crystal	symmetry	system	method	remark	result	experiment
triclinic Ni₆V₆O₁₉Cl₂	P1	long dopant–dopant distance	PBEsol	doubtful: the cells may differ in a second way, such as a distortion that only some of them made, so their differences needn't come from the stated change	pair interaction energy (negative = attractive) -0.191 eV	-
rhombohedral Rh₂Ni₃(101̄1) surface	R3̄m	4.5 Å thick film	HSE06	doubtful: it includes the strain energy of another functional's geometry	surface formation energy 2.1 J m-2	-
Ag2CO3	P21/m	Ge substituting for C, 1 in 6	HSE06	-	calculated largest gap near E_F 1.615 eV; calculated HOMO-LUMO energy gap ΔE_HL 1.615 eV	undoped Ag2CO3 (monoclinic, P21/m): band gap = 2.5 eV
trigonal CsZnInCl₆	P312	point defect V(Cl)×, 27-atom supercell	LDA	-	net μ_spin per cell 1 Bohr magnetons; largest atomic spin magnetic moment 0.242 Bohr magnetons	-
wolframite InTaO4	P2/c	Ir substituting for Ta, 1 in 4	MS-B86bl	doubtful: it includes the strain energy of another functional's geometry	ΔE_sub 8.9 eV	-
6H-BaFeO3	P63/mmc	neutral O vacancy (site 2 of 2), 30-atom cell	PBEsol	-	DOS near E_F (about ±0.4 eV) 0.323 states/eV per atom; spin polarization near E_F -67.98 %; net μ_spin per cell 19.8 Bohr magnetons; largest atomic spin magnetic moment 3.343 Bohr magnetons	-
CoNi2Se4	C2/m	(010) surface, 3.6 Å film	HSE06	-	DOS near E_F (about ±0.2 eV) 0.449 states/eV per atom	-
monoclinic ordered CuIn₀.₅Al₀.₅SSe(100) surface	C2	11.0 Å thick film	HSE06	-	average nearest-neighbor distance 2.339 Å; separation of the film's two opposite outermost atomic planes 11.19 Å; separation of the closest pair of atoms 2.209 Å	-